{"formula": "Ag₂Sc₃Si₄", "sg": "No. 12", "xc": "r²SCAN", "electronic DOS in a window of about ±0.2 eV centered on the Fermi energy [states/eV per atom]": 0.347}
{"formula": "Cd2Sn2ZnSe5", "sg": "R3m", "xc": "PBEsol", "electronic DOS in a window of about ±0.2 eV centered on the Fermi energy [states/eV per atom]": 0.115}
{"formula": "InSc₃", "sg": "No. 221", "xc": "vdW-DF2", "electronic DOS in a window of about ±0.2 eV centered on the Fermi energy [states/eV per atom]": 1.965, "average vF [10⁵ m/s]": 1.576, "Hill shear modulus [GPa]": 28.69, "E_Hill [GPa]": 73.92, "elastic stiffness coefficient c11 [GPa]": 88.34, "elastic stiffness coefficient c12 [GPa]": 43.09}
{"formula": "Ba2InP2", "sg": "Cmc21", "case": "+1.5% biaxial strain in the (001) plane", "xc": "HSE06", "remark": "doubtful", "electronic DOS in a window of about ±0.2 eV centered on the Fermi energy [states/eV per atom]": 0.243}
{"formula": "La₂NP", "sg": "No. 129", "case": "at 2 GPa", "xc": "TM", "electronic DOS in a window of about ±0.2 eV centered on the Fermi energy [states/eV per atom]": 0.158}
{"formula": "Al₃Np", "sg": "No. 221", "xc": "r²SCAN", "remark": "not the ground state", "electronic DOS in a window of about ±0.2 eV centered on the Fermi energy [states/eV per atom]": 1.010, "average vF [10⁵ m/s]": 2.556, "degree of spin polarisation around EF [%]": 59.61, "largest on-site spin moment [Bohr magnetons]": 3.411, "expt.": "ordered moment = 1.2 μB (AuCu3 type, for Np, neutron diffraction or Mössbauer)"}
{"formula": "FeRu₂Hf₃", "sg": "No. 123", "case": "at 12 GPa", "xc": "r²SCAN", "electronic DOS in a window of about ±0.2 eV centered on the Fermi energy [states/eV per atom]": 0.256, "degree of spin polarisation around EF [%]": 27.46, "largest on-site spin moment [Bohr magnetons]": 0.821}
{"formula": "TiVB6", "sg": "Cm", "xc": "TPSS", "electronic DOS in a window of about ±0.2 eV centered on the Fermi energy [states/eV per atom]": 0.221}
{"formula": "Ca2IrBiO6", "sg": "R-3", "xc": "r²SCAN", "electronic DOS in a window of about ±0.2 eV centered on the Fermi energy [states/eV per atom]": 0.572, "Hill shear modulus [GPa]": 51.01, "E_Hill [GPa]": 134.3, "ν_VRH": 0.317, "speed of sound (longitudinal, polycrystalline) [km/s]": 5.157, "transverse elastic wave velocity in the polycrystal [km/s]": 2.672}
{"formula": "ordered In₀.₆Al₀.₄P", "sg": "No. 166", "xc": "r²SCAN+D3(BJ)", "electronic DOS in a window of about ±0.2 eV centered on the Fermi energy [states/eV per atom]": 0.428}
{"formula": "ordered Mg₀.₅Cd₀.₅CoNiIn", "sg": "No. 115", "case": "at 6 GPa", "xc": "HSE06", "electronic DOS in a window of about ±0.2 eV centered on the Fermi energy [states/eV per atom]": 0.294, "degree of spin polarisation around EF [%]": -12.64, "largest on-site spin moment [Bohr magnetons]": 1.784}
{"formula": "Mn₂NbSc", "sg": "No. 123", "xc": "PBEsol", "electronic DOS in a window of about ±0.2 eV centered on the Fermi energy [states/eV per atom]": 1.068, "degree of spin polarisation around EF [%]": -65.23, "largest on-site spin moment [Bohr magnetons]": 0.905}
{"formula": "GaRuLa₃", "sg": "No. 69", "xc": "SCAN+rVV10", "electronic DOS in a window of about ±0.2 eV centered on the Fermi energy [states/eV per atom]": 0.638}
{"formula": "B1 yttrium monoselenide", "case": "at 1.5 GPa", "xc": "LDA", "electronic DOS in a window of about ±0.2 eV centered on the Fermi energy [states/eV per atom]": 0.507, "average vF [10⁵ m/s]": 8.286}
{"formula": "indium monoselenide", "sg": "No. 139", "case": "-0.5% biaxial strain in the (001) plane", "xc": "PBEsol", "electronic DOS in a window of about ±0.2 eV centered on the Fermi energy [states/eV per atom]": 0.176, "average vF [10⁵ m/s]": 5.124, "energy difference ΔE with respect to the unstrained lattice [meV atom⁻¹]": 0.512, "direction-averaged in-plane stress σip (positive for tension) [GPa]": -0.642}
{"formula": "Hf4AlC2As", "sg": "P-6m2", "case": "on the lattice of Hf4InC2As", "xc": "PBEsol", "electronic DOS in a window of about ±0.2 eV centered on the Fermi energy [states/eV per atom]": 0.432}
{"formula": "AlTaNb₂", "sg": "No. 123", "xc": "HSE06", "electronic DOS in a window of about ±0.2 eV centered on the Fermi energy [states/eV per atom]": 0.419, "average vF [10⁵ m/s]": 4.371}
{"formula": "Zr4RuAu", "sg": "P4/mmm", "xc": "PBEsol", "electronic DOS in a window of about ±0.2 eV centered on the Fermi energy [states/eV per atom]": 0.613}
{"formula": "Rh₂YB₂C", "sg": "No. 139", "case": "at 20 GPa", "xc": "LDA", "electronic DOS in a window of about ±0.2 eV centered on the Fermi energy [states/eV per atom]": 0.316}
{"formula": "Pd₅MnMg₄", "sg": "No. 123", "xc": "LDA", "remark": "not the ground state; doubtful", "electronic DOS in a window of about ±0.2 eV centered on the Fermi energy [states/eV per atom]": 0.352}
{"formula": "Au₂Rh₂Ba₄CN", "sg": "No. 139", "xc": "r²SCAN", "electronic DOS in a window of about ±0.2 eV centered on the Fermi energy [states/eV per atom]": 0.315, "Hill shear modulus [GPa]": 26.80, "E_Hill [GPa]": 70.20, "elastic stiffness coefficient c11 [GPa]": 82.66, "elastic stiffness coefficient c12 [GPa]": 44.37, "elastic stiffness coefficient c13 [GPa]": 25.45}
{"formula": "AgPdSrAsSb", "sg": "No. 129", "xc": "HSE06", "electronic DOS in a window of about ±0.2 eV centered on the Fermi energy [states/eV per atom]": 0.354}
{"formula": "Co₂IrGeSi₂", "sg": "No. 38", "xc": "MS-PBEl", "electronic DOS in a window of about ±0.2 eV centered on the Fermi energy [states/eV per atom]": 0.530, "degree of spin polarisation around EF [%]": -22.53, "largest on-site spin moment [Bohr magnetons]": 0.677}
{"formula": "Sn₃Se₄Te₂", "sg": "No. 156", "xc": "TM", "electronic DOS in a window of about ±0.2 eV centered on the Fermi energy [states/eV per atom]": 0.493}
{"formula": "ordered Zr₀.₈Ti₀.₂N", "sg": "No. 12", "case": "on the lattice of Zr4TiO5", "xc": "LDA+U", "electronic DOS in a window of about ±0.2 eV centered on the Fermi energy [states/eV per atom]": 0.369}
{"formula": "ordered Hf₀.₅Zr₀.₅ZnGa₂", "sg": "No. 139", "xc": "LAK", "electronic DOS in a window of about ±0.2 eV centered on the Fermi energy [states/eV per atom]": 0.224}
{"formula": "ReCoY₂CSi₂", "sg": "No. 8", "case": "on the lattice of Y2CoMnCSi2", "xc": "LDA", "electronic DOS in a window of about ±0.2 eV centered on the Fermi energy [states/eV per atom]": 0.442}
{"formula": "Cd₂Au₂La", "sg": "No. 139", "xc": "HSE06", "electronic DOS in a window of about ±0.2 eV centered on the Fermi energy [states/eV per atom]": 0.455, "Hill shear modulus [GPa]": 25.61, "E_Hill [GPa]": 69.22, "elastic stiffness coefficient c11 [GPa]": 97.44, "elastic stiffness coefficient c12 [GPa]": 70.70, "elastic stiffness coefficient c13 [GPa]": 58.75}
{"formula": "PtNiRuTa", "sg": "No. 47", "xc": "BEEF-vdW", "electronic DOS in a window of about ±0.2 eV centered on the Fermi energy [states/eV per atom]": 0.818, "average vF [10⁵ m/s]": 2.677}
{"formula": "Al₂Co₅Ti₃", "sg": "No. 123", "case": "+2.4% biaxial strain in the (001) plane, other dimensions held", "xc": "r²SCAN", "electronic DOS in a window of about ±0.2 eV centered on the Fermi energy [states/eV per atom]": 0.360, "degree of spin polarisation around EF [%]": 81.20, "largest on-site spin moment [Bohr magnetons]": 1.373}
{"formula": "Mg₃Sc₂Ge", "sg": "No. 6", "case": "on the lattice of Sc2Pb3Ge", "xc": "rev-vdW-DF2", "electronic DOS in a window of about ±0.2 eV centered on the Fermi energy [states/eV per atom]": 0.662}
{"formula": "RhPtMg₄", "sg": "No. 65", "xc": "PBEsol", "electronic DOS in a window of about ±0.2 eV centered on the Fermi energy [states/eV per atom]": 0.300}